Simulation summary

1. fluorine-terminated m-HfO$_{2}$(001) with a bridging F density of 7.6 nm⁻², surface Hf atom (bonded to 4 O and 2 F, and to O of the adsorbate; 1.0 Å below the adsorbate-free surface's top heavy atom) beside intact adsorbed H2O2, at a coverage of 0.95/nm²: r²SCAN ΔSCF on r²SCAN+rVV10 geometries (remark: its lab check passed, but had no case like this; one of several forms of this termination; the surface is metastable, as it has a lower form; less sure for a transition metal in a compound) E$_{B}$(Hf 4f7/2) − E$_{B}$(substrate Hf 4f7/2) 0.21 eV, initial-state component of the Hf 4f7/2 binding energy shift with respect to the substrate line -0.10 eV, relaxation contribution to the Hf 4f7/2 chemical shift with respect to the substrate peak 0.31 eV